(101)-oriented alpha-cristobalite SiO2 with a silanol number of 4.9 OH/nm2 (all single silanols), reaction O-SiH(NMe2)2* + NH3 → O-Si(NH2)(NMe2)2* + H2 (co-reactant's ligand exchange; following O-H* + SiH(NMe2)3 → O-SiH(NMe2)2* + HNMe2; the grafted Si is bonded to one O of the surface), simulation box cross-sectional area: 1.63 nm2
functional: transition-state theory on HSE06-D3(BJ)//r2SCAN+rVV10 with a ωB97M-V cluster correction
remark: r2SCAN+rVV10 missed its lab check on barriers; a higher saddle may lie on the way
log10 of the reaction rate per free site (s⁻¹) from the gas phase at 1 Torr and 100 °C: -14.7
log10 of the reaction rate per free site (s⁻¹) from the gas phase at 1 Torr and 200 °C: -11.3
log10 of the reaction rate per free site (s⁻¹) from the gas phase at 1 Torr and 300 °C: -9.1
log10 of the reaction rate per free site (s⁻¹) from the gas phase at 1 Torr and 400 °C: -7.5
log10 surface reaction rate constant (s⁻¹, from the adsorbed state, 100 °C): -12.5
log10 surface reaction rate constant (s⁻¹, from the adsorbed state, 200 °C): -7.5